[r2SCAN+rVV10] C14H11BrO2S [P21]: energy of formation = -0.08 eV/atom
[r²SCAN] La3AuZn3 [Imm2]: energy of formation = -0.47 eV/atom
[r²SCAN] Cr2Ni3B6 [Amm2]: energy of formation = -0.28 eV/atom
[r²SCAN] VTi3C2As2 [P3m1]: energy of formation = -0.92 eV/atom